First-principles data

| formula | system | functional | remark | result |
|---|---|---|---|---|
| hydroxylated m-ZrO2(-111), bridging OH coverage 4.5 nm⁻² | bis(ethylcyclopentadienyl)ruthenium adsorbed on a full inhibitor layer of butanal (bound by butanal + H* → C4H9O*; 3.0 per nm²), supercell area of 1.33 nm² | transition-state theory on ωB97M-V//r²SCAN+rVV10 | not checked against measurements; with estimated vibrations | Arrhenius activation energy of molecular desorption at 250 °C 0.74 eV; common logarithm of k_des in s⁻¹ for the molecularly adsorbed species leaving intact at 150 °C 9.4; common logarithm of k_des in s⁻¹ for the molecularly adsorbed species leaving intact at 250 °C 11.1; common logarithm of k_des in s⁻¹ for the molecularly adsorbed species leaving intact at 350 °C 12.2 |
| amorphous Al2O3 with 7.2 OH per nm² | surface O atom (bonded to H, and to C of the adsorbate; 0.2 Å below the adsorbate-free surface's top heavy atom) beside reacted CF2 (turned into CH2F2O (with H2O from the slab, with no bond to the surface)), coverage 0.90 per nm² | r²SCAN on r²SCAN+rVV10 geometries | one small patch, and a learned potential made the glass; the surface is metastable, as it has a lower form; other products may be lower | ground-state Bader charge of O -1.24 e; q_Bader(O) with the core hole (hole charge included) -0.89 e |